Simulation summary

We ran GGA-PBEsol on La3TiO [Pm-3m] and found that its formation energy is -1.00 eV/atom.
We ran r2SCAN+rVV10 on In8BiAs7 [F-43m] and found that its formation energy is -0.30 eV/atom.
We ran r²SCAN on BaMg2Ge2 [I4/mmm] and found that its formation energy is -0.56 eV/atom.
When spinel CoRh2O4 is calculated with r2SCAN+U, the formation energy is -1.11 eV/atom.
We ran HSE on SrBi2Ta2O9 [I4/mmm] and found that its formation energy is -2.39 eV/atom.
When Pt2AlO6 [P4_2/mnm] is calculated with r²SCAN, the formation energy is -1.36 eV/atom.
We ran r2SCAN+U on LaCrSbO6 [Cc] and found that its formation energy is -2.47 eV/atom.
When Sr2Ir2Zn [Immm] is calculated with r²SCAN, the formation energy is -0.36 eV/atom.
We ran r²SCAN on YbH2 [Pnma] and found that its formation energy is -0.71 eV/atom. Measurements on YbH2 (Pnma) find a formation enthalpy of -43.3 kcal/mol (from dissociation pressures).
When CuNb2CS2 [P3m1] is calculated with r²SCAN, the formation energy is -0.85 eV/atom.
When Ag2CdSiS4 [I-42m] is calculated with r2SCANh, the formation energy is -0.60 eV/atom.
When Li2NiMn(PO4)2 [P2_1/m] is calculated with r2SCAN+U, the formation energy is -2.39 eV/atom.
We ran optB86b-vdW on Sn4P3 [R-3m] and found that its formation energy is -0.08 eV/atom.
When WSeS [P-3m1] is calculated with r2SCAN+rVV10, the formation energy is -0.75 eV/atom.
We ran GGA-PBEsol on BaNb7O9 [P4/mmm] and found that its formation energy is -2.39 eV/atom.
We ran r2SCAN+rVV10 on Hg4In5Te [C2/m] and found that its formation energy is -0.09 eV/atom.
We ran r²SCAN on ScPtSn [P-62c] and found that its formation energy is -1.08 eV/atom.
We ran optB86b-vdW on SrTl2 [P6_3/mmc] and found that its formation energy is -0.38 eV/atom.
We ran r²SCAN on LiNiSn2 [Fm-3m] and found that its formation energy is -0.08 eV/atom.
We ran r2SCAN+rVV10 on Hg2GeSe4 [I-4] and found that its formation energy is -0.29 eV/atom.
We ran HSE on CuHg2GaS4 [Cm] and found that its formation energy is -0.43 eV/atom.
When AuGe [P63/mmc] is calculated with r²SCAN, the formation energy is 0.12 eV/atom.
When RbAg3Al2 [Cmcm] is calculated with r²SCAN, the formation energy is -0.10 eV/atom.
When Y5Sb4S [I4/m] is calculated with r2SCAN+rVV10, the formation energy is -1.56 eV/atom.